Simulation summary

Calculations on an O atom (of a hydroxyl; neighbours Ga at 1.91 Å (which has 4 O), In at 2.08 Å (5 O); H at 0.989 Å; 0.99 Å from the defect) at interstitial H (charge +1; as a hydroxyl; nearest metals Ga at 2.4 Å, Ga at 2.5 Å, In at 2.7 Å, Ga at 2.8 Å and In at 3.5 Å) in amorphous InGaZnO4 of low density (5.53 g/cm³) with r2SCAN meta-GGA (remark: not checked against measurements; a learned potential made the glass; without the cell's charged background, about 0.2 eV higher per unit of positive charge; with the core hole its sign may differ) yield an initial-state chemical shift of the O 1s binding energy from its mean in the defect-free film of 1.04 eV and a defect-induced initial-state shift in the O 1s binding energy of the same atom of 1.04 eV.